{"formula": "p(2×2)-reconstructed clean Si(100) with buckled dimers", "case": "recoil ejection of Si from the surface, E_recoil = 8.431 eV, directed along the outward normal, on the topmost Si (3 Si–Si bonds to the slab), A_cell = 1.18 nm², T = 0 K, single run", "xc": "r²SCAN molecular dynamics", "ΔPE at 7.19 fs [eV]": 0.77, "ΔPE at 15.01 fs [eV]": 2.44, "ΔPE at 22.51 fs [eV]": 3.86, "ΔPE at 33.24 fs [eV]": 5.04, "ΔPE at 45.96 fs [eV]": 5.69, "ΔPE at 60.44 fs [eV]": 6.04}